Simulation summary

At the LDA level, Ir substituting for Ta in double perovskite Sr2AlTaO6 [Fm-3m] (1 in 4) shows a net spin moment of the cell of 2 μB and a largest spin moment on one atom of 1.025 μB. At the HSE06 level, a neutral vacant phosphorus site (Va_P) (site 1 of 3) in Al4B3P3As4 [#160] (56-atom cell) (remark: doubtful) shows a net spin moment of the cell of 0.500 μB and a largest spin moment on one atom of 0.046 μB. According to PBEsol, a strontium dopant on a potassium site (Sr_K) in FeNaK3Cl6 [#167] (1 in 12) has a net spin moment of the cell of 15 μB and a largest spin moment on one atom of 3.353 μB. At the PBEsol level, a silicon dopant on a phosphorus site (Si_P) in LaH6P3O12 [#143] (1 in 9) (remark: doubtful: the cell isn't fully relaxed) shows a net spin moment of the cell of 1 μB and a largest spin moment on one atom of 0.256 μB. According to LAK, a germanium dopant on a tungsten site (Ge_W) (site 2 of 2) in monoclinic tungsten trioxide [#14] (1 in 8) has a net spin moment of the cell of 2 μB and a largest spin moment on one atom of 0.686 μB. According to mTASK, Br substituting for Cl in Cs2NaFeCl6 [I4/mmm] (1 in 18) has a net spin moment of the cell of 15 μB and a largest spin moment on one atom of 4.204 μB. According to PBEsol, a nickel dopant on a gallium site (Ni_Ga) (6-fold site) in monoclinic gallium oxide (12.5% Ni) has a net spin moment of the cell of 1 μB and a largest spin moment on one atom of 0.738 μB. According to vdW-DF-cx, a carbon dopant on a nitrogen site (C_N) (site 7 of 7) in Al3Ga4N7 [#160] (4.76% C) (remark: doubtful) has a net spin moment of the cell of 0.057 μB and a largest spin moment on one atom of 0.022 μB.